Computed values

| Formula | Symmetry | Method | Bulk modulus [GPa] |
|---|---|---|---|
| Li2CuBi | No. 63 | hybrid DFT (HSE06) | 31 |